First-principles data

| compound | symmetry | case | theory | remark | result |
|---|---|---|---|---|---|
| single Mg atom on unsupported 1H-phase MoSe2 monolayer with one Mo atom removed | - | at its adsorption site | r²SCAN+rVV10 | this method missed its lab check | d⊥ from the sheet mid-plane 0.00 Å |
| amorphous Zr2Al2O7 | - | reaction Al-O + H2O → Al-OH + H-O of one molecule with one Al-O bond, at one 1.81 Å bond picked for a low transition state, with the attacked Al bonded to 5 O, and the leaving O to 1 Al and 2 Zr at angles of 101° and 125° to the bond | r²SCAN on r²SCAN+rVV10 geometries | the same calculation in r2SCAN+rVV10 missed its lab check on reaction energies; a learned potential made the glass; other bonds change too; the search is unsure in glasses with a metal; the attacked bond doesn't fully break | ΔrE relative to the infinitely separated molecule and glass, negative if exoergic 0.09 eV |
| MoO2Cl2/RuAl(110) adsorption system with a bare substrate | - | coverage 1.00 per nm², reacted: split into MoOCl2 (on Al and Ru) and O (on Al and Ru), 1 Mo-O bond opened | r²SCAN+rVV10 | this method missed its lab check; other products may be lower | reactive adsorption energy E_ads vs. gas-phase adsorbate (more negative = stronger binding) -3.42 eV |
| Al2O3/SiO2 on Si(001) | - | O atom (bonded to 3 Al at 1.76 to 1.88 Å; 3.8 Å into the amorphous Al2O3 from the SiO2/Al2O3 interface nearest the channel's lower face) in a stack | HSE06 ΔSCF | atoms' shifts narrowly missed their lab check; one small model of the interface; includes this model's interface dipole | ΔEB(O 1s) relative to the average inside the amorphous SiO2 on the upper channel face -0.99 eV |
| In adatom on a free-standing 1T-TiS2 monolayer with a nearest-neighbour S divacancy across the layer, one vacancy in the top and one in the bottom face | - | - | rev-vdW-DF2 on r²SCAN+rVV10 geometries | the same calculation in r2SCAN+rVV10 missed its lab check; includes a lasting relaxation of the sheet; the empty opening is metastable | energy at the penetration transition state, referenced to the free atom -1.15 eV; energy at the top of the pass-through path measured from the adatom state on the pristine monolayer 1.75 eV |
| thermally activated atomic layer deposition of NiSi on (111)-oriented, Ni/Si-terminated NiSi via alternating pulses of Ni(acac)2 (first) and SiH4 (second) | - | doses: 10 Pa for 2 s then 100 Pa for 10 s, with 5 s purges, acac: acetylacetonate | a mean-field microkinetic model on r²SCAN+rVV10//rev-vdW-DF2 (worse than guessing on published processes) | this model missed its lab check; growth from the precursor alone may be false; the model has no sink for the precursor's carbon, so any that stays limits growth; saturation is unsure, as dense layers rebuild the surface; no growth of NiSi, with solid SiC favoured; that may be false, as this functional puts deposition too far uphill | net Ni growth per cycle at 300 °C 0.00 atoms/nm²; net Si growth per cycle at 300 °C 0.00 atoms/nm²; net Ni growth per cycle at 400 °C 0.00 atoms/nm²; net Si growth per cycle at 400 °C 0.00 atoms/nm² |
| pristine (101) face of TiO2 in the anatase structure | - | ordered monolayer of the thiol C12H26S (R-SH → RS* + H*, R = dodecyl, H* on a surface anion), 5.17 × 10¹⁴ molecules/cm², 2 per cell | rev-vdW-DF2 | this kind of calculation missed its lab check; such changes were mostly too negative; protons moved, so the layer isn't quite the equation's product | work function change upon coating (vacuum level shift, no band bending) -1.29 eV |
| α-Al2O3(0001), hydroxylated, 15.3 bridging OH groups/nm² | - | reaction O-H* + O-TiCl3* → (O)2TiCl2* + HCl (later ligand exchange; following O-H* + TiCl4 → O-TiCl3* + HCl; the grafted Ti is bonded to one O and two OH of the surface), 1.37 nm² slab cell | ωB97M-V//r²SCAN+rVV10 | not checked against measurements | reaction energy with products at infinite separation 1.29 eV; energy of reaction to the adsorbed products (desorption not included) 0.83 eV; desorption energy of the gaseous product 0.46 eV |
| Hf(NMe2)4 adsorbed on amorphous HfO2 with 6.7 F per nm² | - | non-dissociative adsorption, θ = 0.84 nm⁻² | RPA+rSE@PBEsol//r²SCAN+rVV10 | not checked against measurements; one small patch, and a learned potential made the glass; the surface is metastable, as it has a lower form | electronic adsorption energy ΔE_ads, exothermic negative -3.00 eV |
| non-crystalline Hf2Si2O5N2 | - | reaction Si-N + H2O → Si-OH + H-N of one molecule with one Si-N bond, one representative bond, length 1.69 Å, reacting Si center with 2 O and 2 N neighbors, departing N with 3 Si at 120° and 151° relative to the bond | r²SCAN+rVV10 | a learned potential made the glass; other bonds change too | zero-point correction ΔE_ZPE for the intact molecule adjacent to the bond before reaction (vs. isolated molecule and pristine glass) 0.09 eV |
| dissociative electron attachment to gas-phase CH2FI yielding CH2F⁻ + I | - | - | ωB97M-V//ωB97X-D3(BJ) | not checked against measurements | thermochemical reaction threshold ΔE(0 K) 1.98 eV |
| (Ca, Hf)-codoped AlN in the rocksalt structure (8.33% and 8.33% of cation sites, respectively) | - | zero external stress, random alloy modelled by one Al40Ca4Hf4N48 SQS | DFT (LDA) | not checked against measurements | unit-cell edge length a 4.144 Å |
| monoclinic ZrO2 | P21/c | C on O's site next to interstitial H, in its lowest form at each charge | DFT-HSE06 | its two charges lie on unlike sites or axes; not checked against measurements | Fermi level above EV at which the stable charge state changes between +1 and -1, for a hydrostatic volume change of -1.5% 2.998 eV; Fermi level above EV at which the stable charge state changes between +1 and -1, for a hydrostatic volume change of +1.5% 2.917 eV; thermodynamic transition level ε(+1/-1) relative to the valence band maximum under -2% biaxial strain in the (001) plane 3.020 eV; thermodynamic transition level ε(+1/-1) relative to the valence band maximum under +2% biaxial strain in the (001) plane 2.940 eV; (+1/-1) charge transition level above the VBM at -1% strain under uniaxial stress along [100] 2.983 eV; (+1/-1) charge transition level above the VBM at +1% strain under uniaxial stress along [100] 2.920 eV |
| Si(001)–Si3N4 interface | - | N atom (bonded to 3 Si at 1.75 to 1.79 Å; 4.4 Å into the amorphous Si3N4 from the interface) in a stack | PBEsol ΔSCF on HSE06 geometries | atoms' shifts narrowly missed their lab check; one small model of the interface | ΔBE(N 1s) vs. the amorphous Si3N4 interior mean 0.10 eV; initial-state (IS) term of the N 1s core-level shift (CLS) with the mean line inside the amorphous Si3N4 taken as zero 0.18 eV; N 1s final-state shift vs. the mean BE inside the a-Si3N4 layer -0.08 eV |
| a Si dangling bond (backed by two O and one Si) near the interface of SiO2 on Si(001) (model 2) | - | 0.9 Å into the amorphous SiO2 from interface 1, total charge 0, reaction: Si• + H2O → Si-OH + H | RPBE + transition-state theory with a kT/h prefactor | one path at one site in one model; the bonds that change differ from those named; not checked against measurements | zero-point-corrected log10 of the reverse reaction rate in s⁻¹ at 125 °C 7.6; zero-point-corrected log10 of the reverse reaction rate in s⁻¹ at 400 °C 10.0 |
| the (31-44) twin boundary in hcp Re | - | - | DFT-r2SCAN | not checked against measurements; may depend on the cell's size | work of separation into two free surfaces 5.81 J m⁻² |
| free-electron attachment to gas-phase Rh(N2) producing the atomic rhodium anion and neutral N2 | - | - | B2GP-PLYP-D3(BJ)//ωB97X-D3(BJ) | not checked against measurements; an atom's spin-orbit lowering may be too small | thermochemical reaction threshold ΔE(0 K) 0.02 eV |
| SiHMe3 adsorbed on 4H-SiC(0001), with one OH on each top Si atom | - | coverage 1.02 per nm², intact | rev-vdW-DF2//r²SCAN+rVV10 | not checked against measurements; an idealized termination | electronic adsorption energy ΔE_ads, exothermic negative -0.30 eV |
| a-InGaZnO (In:Ga:Zn = 5:1:6) | - | O atom (bonded to 2 In and 2 Zn; 3.01 Å from the defect) at interstitial H (charge -1; as H on metal; nearest metals In at 1.8 Å, Zn at 2.2 Å, Zn at 2.5 Å, Zn at 3.2 Å and In at 3.3 Å) | DFT-r2SCAN | not checked against measurements; a learned potential made the glass; usually not the lowest form at this charge; without the cell's charged background, about 0.2 eV higher per unit of positive charge; with the core hole its sign may differ | O 1s binding energy shift in the initial-state approximation, relative to the O mean in the pristine film -0.06 eV; O 1s binding energy shift in the initial-state approximation, relative to the same atom without the defect -0.21 eV |
| gaseous AsOBr3⁺ | - | doublet, cation of: tribromooxoarsenic | ωB97X-D3(BJ) | - | lowest Hirshfeld atomic spin density among the Br atoms 0.00; maximum Hirshfeld spin population on a single Br atom 0.08 |
| gas-phase reaction CH3CH2OH + Si(OCH3)(OSiH3)3 → Si(OH)(OSiH3)3 + CH3CH2OCH3 | - | second reactant: a molecular model of a methoxy group; surface modeled: silica | ωB97X-D3(BJ) | - | S(products) − S(reactants) at 298 K and 1 bar -2.4 J/(mol K); ZPE correction to ΔH_rxn -0.8 kJ/mol |
| Li2Sr3 | P4_2/mnm | r2SCAN-optimized geometry | r²SCAN with spin–orbit coupling | the structure isn't fully relaxed | Fermi velocity averaged over the Fermi surface 3.89 ×10⁵ m/s |
| P + Co system (two neutral atoms in free space) | - | ΔE = E_pair − ΣE_atom, lowest electronic state identified | scalar-relativistic LDA | not checked against measurements | interatomic potential at 1.8 Å -3.902 eV; interatomic potential at 2 Å -3.982 eV |
| Ti2Cd | I4/mmm | r2SCAN-optimized geometry | LAK + Boltzmann transport with a constant relaxation time | the same calculation in r2SCAN missed its lab check on Hall coefficients for a constant mean free path; a component's sign depends on the scattering that is assumed | weak-field ordinary Hall coefficient at 295 K with the magnetic field along the a axis 11.0 ×10⁻¹⁰ m³/C; ordinary Hall coefficient R0 in the low-field limit (T = 295 K, H ∥ c, negative for electrons) 2.42 ×10⁻¹⁰ m³/C; orientation-averaged normal Hall coefficient at 295 K (low field, negative for n-type conduction) 8.11 ×10⁻¹⁰ m³/C |
| W | Im-3m | uniaxial tension along [111] superimposed on a constant hydrostatic tensile stress of 2 GPa, other stress components relaxed, stress and strain relative to the hydrostatic state | DFT-r2SCAN | not checked against measurements | ideal tensile strength (ITS, first local maximum in true stress) 41.7 GPa; engineering tensile strain at peak stress 25 % |
| short-circuited NbN(111)/wz-Al0.67Sc0.33N(0001)/NbN(111) heterostructure with each electrode terminated by its Nb plane | - | 8 cation monolayers, zigzag-chain minority-cation order, rs-NbN epitaxially strained to the film, abrupt interfaces, single-domain state, values for the interface that P points away from | r²SCAN+rVV10 | not checked against measurements; the electrode is strained by up to 5.0% | distance along the interface normal from the film's last cations to the 1st electrode layer 2.60 Å; interface-plane rumpling on the electrode side 0.04 Å; total Bader charge in the interface-side half of the electrode slab 4.00 e/nm²; mean Bader charge q_Bader of the film's outermost N -2.10 e; maximum vertical offset Δz of the film's N from its outermost cations (positive toward the electrode) 0.54 Å |
| polar orthorhombic Hf0.25Zr0.75O2 (S.G. 29, Pca21), 6.25% O site vacancies, uncompensated | - | σ = 0, Zr24Hf8O60 SQS (one configuration), homogeneous P reversal through Pbcm, O anions traversing the metal planes | DFT (LDA) | the same calculation in r2SCAN+rVV10 missed its lab check; real films switch at far lower fields | intrinsic coercive field from max. dE/dP along the path, forward switching 11.7 MV/cm; intrinsic coercive field from the maximum slope of the switching path, backward 10.7 MV/cm |
| one Ru atom on free-standing monolayer 1H-TaS2 with one Ta vacancy | - | where it lands, in a periodic sheet of 47 atoms | rev-vdW-DF2 | - | adatom-side work function 6.05 eV |
| interstitial hydrogen atom in a metal–insulator–metal structure of orthorhombic Hf0.5Zr0.5O2 and W(001) electrodes | - | N = 7.5×10¹³ cm⁻², 1.5 Å from the electrode's outermost plane at interface 2 | DFT-r2SCAN | one site in one model; only its sign was checked against measurements | ΔΦB,n (> 0 when the effective work function increases) -0.04 eV |
| gaseous Te(SiH3) | - | name: (silyl)tellurium | ωB97M-V//ωB97X-D3(BJ) | - | Te 5p character of the orbital vacated on vertical ionization 94 %; H 1s character of the orbital vacated on vertical ionization 5 %; rms radius of the orbital vacated by ionization without geometry relaxation 1.7 Å |
| gas-phase dissociative ionization e⁻ + EtNH2 → CH2NH2 + CH3⁺ + 2 e⁻ | - | parent molecule: ethylamine | r²SCAN-D4//ωB97X-D3(BJ) | - | thermochemical reaction threshold ΔE(0 K) 13.27 eV |
| gaseous GaHMe | - | name: hydrido(methyl)gallium | binary-encounter-Bethe (BEB) theory on Hartree-Fock orbitals with an ωB97M-V threshold | not checked against measurements | peak total electron-impact ionisation cross-section 6.90 Å²; electron kinetic energy at the ionisation cross-section peak (E_peak) 67 eV |